Computed values

DFT-PBE predicts that Li2MnCoAs2 [P-4m2] (-1.2% biaxial strain in the (001) plane) (remark: doubtful) has a DOS near EF (about ±0.2 eV) of 0.589 states/eV per atom, a DOS spin polarization near EF of 2.44 %, a largest single-site spin moment (m_max) of 2.544 μB, a strain energy per atom of 1.203 meV per atom and an average of the two in-plane principal stresses (tension taken as positive) of -1.197 GPa. DFT-PBEsol gives trisodium antimonide [#25] (at 2 GPa) (remark: doubtful) a DOS near EF (about ±0.2 eV) of 0.200 states/eV per atom and an average band velocity magnitude at EF of 7.265 10⁵ m/s. AM05 gives HfSnPtSe6 [P3m1] (on the lattice of HfTiPtSe6) a DOS near EF (about ±0.2 eV) of 0.148 states/eV per atom. DFT-PBE gives Fe2GaAs [P21] a DOS near EF (about ±0.2 eV) of 0.992 states/eV per atom. DFT (LDA) predicts that tantalum(IV) oxide [#136] (in the unit cell of HfO2) has a DOS near EF (about ±0.2 eV) of 0.679 states/eV per atom. DFT-PBE predicts that PtFe [R-3m] has a DOS near EF (about ±0.2 eV) of 0.740 states/eV per atom, an average band velocity magnitude at EF of 4.546 10⁵ m/s, a DOS spin polarization near EF of -51.14 % and a largest single-site spin moment (m_max) of 2.903 μB. Measurements on PtFe (CuAuI type, P4/mmm) find an ordered moment of 2.8 μB (for Fe, 300 K, atomically ordered). DFT (LDA) gives hafnium(IV) telluride [#164] (ε_[1-100] = -4.5%, uniaxial) a DOS near EF (about ±0.2 eV) of 0.339 states/eV per atom, an average band velocity magnitude at EF of 5.853 10⁵ m/s, a strain energy per atom of 14.58 meV per atom and a uniaxial stress σ (positive in tension) of -3.653 GPa. r²SCAN+SOC predicts that CSi7 [#6] has a DOS near EF (about ±0.2 eV) of 0.053 states/eV per atom. DFT-PBEsol predicts that α-titanium [#194] has a DOS near EF (about ±0.2 eV) of 1.127 states/eV per atom and an average band velocity magnitude at EF of 2.695 10⁵ m/s. rev-vdW-DF2 gives GeSc2SeTe3 [#160] a DOS near EF (about ±0.2 eV) of 0.253 states/eV per atom. DFT-r2SCAN predicts that a two-dimensional (2D) nanosheet of HfZrSe2Te2 (uniaxially strained by +2% along a shortest lattice vector) has a DOS near EF (about ±0.2 eV) of 0.084 states/eV per atom. DFT-PBEsol gives PtIrSi2 [Pmn21] a DOS near EF (about ±0.2 eV) of 0.132 states/eV per atom.